First-principles data

cubic titania [Fm-3m, cubic]
functional: SevenNet-0 (machine-learned potential)
polycrystalline shear modulus in the Voigt-Reuss-Hill approximation: 95.82 GPa
E_VRH: 256.4 GPa
elastic modulus C11: 566.4 GPa
elastic modulus C12: 112.8 GPa
elastic modulus C44: 49.08 GPa
Poisson's ratio from the Hill-averaged bulk and shear moduli: 0.338
experimental value: TiO2 (P42/mnm): Young's modulus 273 GPa (density 4200 kg/m3, read from graph); TiO2 (phase not stated): Poisson's ratio 0.28 (polycrystal, 298 K); TiO2 (rutile, P42/mnm): shear modulus 113.6 GPa (298 K)

cubic AgLiSe [F-43m, cubic]
functional: PBE+D3(BJ)
polycrystalline shear modulus in the Voigt-Reuss-Hill approximation: 16.65 GPa
E_VRH: 45.30 GPa
elastic modulus C11: 72.69 GPa
elastic modulus C12: 45.07 GPa
elastic modulus C44: 18.86 GPa

wurtz-stannite Cu2MgS4Si
functional: PET-OMat-S (machine-learned potential)
polycrystalline shear modulus in the Voigt-Reuss-Hill approximation: 29.72 GPa
E_VRH: 78.69 GPa
Poisson's ratio from the Hill-averaged bulk and shear moduli: 0.324
polycrystalline longitudinal elastic wave velocity vl: 5.819 km s⁻¹
vt (polycrystal): 2.971 km s⁻¹
Debye temperature from elastic wave velocities: 371.6 K

tetragonal Bi4Ca2HfMn [P-4m2, tetragonal]
functional: SevenNet-0 (machine-learned potential)
polycrystalline shear modulus in the Voigt-Reuss-Hill approximation: 12.65 GPa
E_VRH: 34.59 GPa
elastic modulus C11: 62.07 GPa
elastic modulus C12: 47.66 GPa
elastic modulus C13: 33.14 GPa
elastic modulus C33: 49.06 GPa

KN3 [P4/mmm]
functional: PET-OMAD-S (machine-learned potential)
polycrystalline shear modulus in the Voigt-Reuss-Hill approximation: 5.71 GPa
E_VRH: 15.80 GPa
elastic modulus C11: 36.91 GPa
elastic modulus C12: 6.73 GPa
elastic modulus C13: 11.74 GPa
elastic modulus C33: 87.15 GPa

ZrSSe [P3m1]
functional: PBE+D3(BJ)
polycrystalline shear modulus in the Voigt-Reuss-Hill approximation: 25.69 GPa
E_VRH: 62.50 GPa
elastic modulus C11: 117.2 GPa
elastic modulus C12: 21.76 GPa
elastic modulus C13: 10.29 GPa
elastic modulus C33: 46.69 GPa

trigonal Br2InK [P-3m1, trigonal]
functional: PBE
polycrystalline shear modulus in the Voigt-Reuss-Hill approximation: 6.06 GPa
E_VRH: 16.04 GPa
elastic modulus C11: 20.21 GPa
elastic modulus C12: 11.76 GPa
elastic modulus C13: 11.40 GPa

InGa2NAs2 [P3m1]
functional: PET-OMAD-S (machine-learned potential)
polycrystalline shear modulus in the Voigt-Reuss-Hill approximation: 20.86 GPa
E_VRH: 57.12 GPa
elastic modulus C11: 89.64 GPa
elastic modulus C12: 69.18 GPa
elastic modulus C13: 46.11 GPa
elastic modulus C33: 159.9 GPa

trigonal CdO6Zn5 [P3m1, trigonal], on the lattice of MgZn5O6
functional: PBEsol
polycrystalline shear modulus in the Voigt-Reuss-Hill approximation: 19.22 GPa
E_VRH: 55.55 GPa
elastic modulus C11: 206.4 GPa
elastic modulus C12: 152.1 GPa
elastic modulus C13: 143.9 GPa

orthorhombic NbO6Zr2 [Immm, orthorhombic]
functional: SevenNet-0 (machine-learned potential)
polycrystalline shear modulus in the Voigt-Reuss-Hill approximation: 80.77 GPa
E_VRH: 214.7 GPa

tetragonal S5Ta2 [I4/mmm, tetragonal]
functional: MACE-MPA-0 (machine-learned potential)
polycrystalline shear modulus in the Voigt-Reuss-Hill approximation: 16.78 GPa
E_VRH: 46.19 GPa
relative energy vs. the Pmm2 polymorph: 84.19 meV/atom

HfZrN2 [P-6m2]
functional: PET-OMat-S (machine-learned potential)
polycrystalline shear modulus in the Voigt-Reuss-Hill approximation: 140.7 GPa
E_VRH: 352.4 GPa
elastic modulus C11: 450.6 GPa
elastic modulus C12: 143.1 GPa
elastic modulus C13: 117.2 GPa
elastic modulus C33: 479.5 GPa

tetragonal ClILi6O2 [P4/mmm, tetragonal]
functional: MACE-MPA-0 (machine-learned potential)
polycrystalline shear modulus in the Voigt-Reuss-Hill approximation: 29.53 GPa
E_VRH: 72.38 GPa
elastic modulus C11: 78.02 GPa
elastic modulus C12: 35.98 GPa
elastic modulus C13: 28.70 GPa
elastic modulus C33: 58.85 GPa

monoclinic Nb2O9Pb3Zr [Pm, monoclinic]
functional: MACE-MPA-0 (machine-learned potential)
polycrystalline shear modulus in the Voigt-Reuss-Hill approximation: 35.55 GPa
E_VRH: 95.57 GPa

trigonal STeV [P-3m1, trigonal]
functional: LDA
remark: doubtful
polycrystalline shear modulus in the Voigt-Reuss-Hill approximation: 26.46 GPa
E_VRH: 68.19 GPa
elastic modulus C11: 155.4 GPa
elastic modulus C12: 41.91 GPa
elastic modulus C13: 25.81 GPa
elastic modulus C33: 54.21 GPa

cubic Pd3Ru [Pm-3m, cubic]
functional: r²SCAN
polycrystalline shear modulus in the Voigt-Reuss-Hill approximation: 88.67 GPa
E_VRH: 234.6 GPa
elastic modulus C11: 295.4 GPa
elastic modulus C12: 184.0 GPa
elastic modulus C44: 121.1 GPa
Poisson's ratio from the Hill-averaged bulk and shear moduli: 0.323

InGa2N3 [P3m1]
functional: PET-OMat-S (machine-learned potential)
polycrystalline shear modulus in the Voigt-Reuss-Hill approximation: 83.32 GPa
E_VRH: 209.6 GPa
elastic modulus C11: 267.1 GPa
elastic modulus C12: 82.32 GPa
elastic modulus C13: 69.41 GPa
elastic modulus C33: 322.2 GPa

rhombohedral magnesium bromide [R-3m, rhombohedral]
functional: LDA
polycrystalline shear modulus in the Voigt-Reuss-Hill approximation: 12.93 GPa
E_VRH: 33.04 GPa
elastic modulus C11: 64.09 GPa
elastic modulus C12: 18.55 GPa
elastic modulus C13: 11.15 GPa

L11 CoPt [R-3m, rhombohedral]
functional: MACE-MPA-0 (machine-learned potential)
polycrystalline shear modulus in the Voigt-Reuss-Hill approximation: 106.8 GPa
E_VRH: 278.5 GPa
relative energy vs. the P4/mmm polymorph: 53.78 meV/atom
Poisson's ratio from the Hill-averaged bulk and shear moduli: 0.304
polycrystalline longitudinal elastic wave velocity vl: 4.967 km s⁻¹
vt (polycrystal): 2.635 km s⁻¹
experimental value: CoPt (phase not stated): Young's modulus 196.13 GPa (tempered after quenching, partly ordered)

rhombohedral BiGa2InO6 [R3, rhombohedral]
functional: MACE-MPA-0+D3(BJ) (machine-learned potential)
polycrystalline shear modulus in the Voigt-Reuss-Hill approximation: 63.89 GPa
E_VRH: 167.4 GPa
elastic modulus C11: 272.1 GPa
elastic modulus C12: 138.8 GPa
elastic modulus C13: 82.80 GPa
elastic modulus C33: 201.2 GPa

tetragonal Hg4S3Te [I-42m, tetragonal], Fmm2 order
functional: Stillinger-Weber (force field)
polycrystalline shear modulus in the Voigt-Reuss-Hill approximation: 20.84 GPa
E_VRH: 56.08 GPa
maximum phonon frequency at Γ (simulation cell): 340.6 1/cm
configurational energy (P-4m2 ordering taken as zero): 1.151 meV/atom
Poisson's ratio from the Hill-averaged bulk and shear moduli: 0.346
polycrystalline longitudinal elastic wave velocity vl: 3.349 km s⁻¹

Ba2ZrSnO6 [P4/mmm]
functional: PBEsol
polycrystalline shear modulus in the Voigt-Reuss-Hill approximation: 96.18 GPa
E_VRH: 240.1 GPa
elastic modulus C11: 286.9 GPa
elastic modulus C12: 107.4 GPa
elastic modulus C13: 85.19 GPa

trigonal C5GeSi4 [P3m1, trigonal]
functional: PET-OMat-S (machine-learned potential)
polycrystalline shear modulus in the Voigt-Reuss-Hill approximation: 174.7 GPa
E_VRH: 405.8 GPa
elastic modulus C11: 460.4 GPa
elastic modulus C12: 90.51 GPa
elastic modulus C13: 48.33 GPa
elastic modulus C33: 503.4 GPa

B2 AlPd [Pm-3m, cubic]
functional: PBEsol
polycrystalline shear modulus in the Voigt-Reuss-Hill approximation: 55.85 GPa
E_VRH: 151.1 GPa
elastic modulus C11: 208.1 GPa
elastic modulus C12: 152.4 GPa
elastic modulus C44: 88.72 GPa
Poisson's ratio from the Hill-averaged bulk and shear moduli: 0.353

monoclinic Al2As2KLa [Pm, monoclinic]
functional: PET-OMAD-S (machine-learned potential)
polycrystalline shear modulus in the Voigt-Reuss-Hill approximation: 13.13 GPa
E_VRH: 33.40 GPa
Poisson's ratio from the Hill-averaged bulk and shear moduli: 0.271
polycrystalline longitudinal elastic wave velocity vl: 3.474 km s⁻¹
vt (polycrystal): 1.946 km s⁻¹
Debye temperature from elastic wave velocities: 206.5 K

Ta2W3VC6 [Cm]
functional: PET-OMat-S (machine-learned potential)
polycrystalline shear modulus in the Voigt-Reuss-Hill approximation: 195.4 GPa
E_VRH: 489.4 GPa
Poisson's ratio from the Hill-averaged bulk and shear moduli: 0.252
polycrystalline longitudinal elastic wave velocity vl: 6.620 km s⁻¹
vt (polycrystal): 3.812 km s⁻¹
Debye temperature from elastic wave velocities: 572.5 K

tetragonal Cd2O3SZn2 [P4/mmm, tetragonal]
functional: MACE-MPA-0 (machine-learned potential)
polycrystalline shear modulus in the Voigt-Reuss-Hill approximation: 37.20 GPa
E_VRH: 99.26 GPa
elastic modulus C11: 189.0 GPa
elastic modulus C12: 71.21 GPa
elastic modulus C13: 65.44 GPa
elastic modulus C33: 130.8 GPa

monoclinic Co10NiPt5 [Pm, monoclinic]
functional: EAM (force field)
polycrystalline shear modulus in the Voigt-Reuss-Hill approximation: 57.80 GPa
E_VRH: 159.2 GPa

orthorhombic sodium hydroxide [Pbcm, orthorhombic]
functional: PBEsol+D3
polycrystalline shear modulus in the Voigt-Reuss-Hill approximation: 24.73 GPa
E_VRH: 62.53 GPa
Poisson's ratio from the Hill-averaged bulk and shear moduli: 0.264
polycrystalline longitudinal elastic wave velocity vl: 5.612 km s⁻¹
vt (polycrystal): 3.176 km s⁻¹

4H-germanium [P63/mmc, hexagonal]
functional: GFN1-xTB (tight binding)
polycrystalline shear modulus in the Voigt-Reuss-Hill approximation: 30.20 GPa
E_VRH: 79.16 GPa
elastic modulus C11: 112.0 GPa
elastic modulus C12: 54.98 GPa
elastic modulus C13: 42.78 GPa
elastic modulus C33: 121.8 GPa
experimental value: Ge (Fd-3m): shear modulus 55 GPa (polycrystal, 298 K), Young's modulus 130 GPa

monoclinic Ge2NiPd3Si2 [Pm, monoclinic]
functional: PET-OMat-S (machine-learned potential)
polycrystalline shear modulus in the Voigt-Reuss-Hill approximation: 47.46 GPa
E_VRH: 127.2 GPa

trigonal Al3AsSb2 [P3m1, trigonal]
functional: PET-MAD-S 1.6 (machine-learned potential)
polycrystalline shear modulus in the Voigt-Reuss-Hill approximation: 30.90 GPa
E_VRH: 78.15 GPa
elastic modulus C11: 99.35 GPa
elastic modulus C12: 35.09 GPa
elastic modulus C13: 28.83 GPa
elastic modulus C33: 113.8 GPa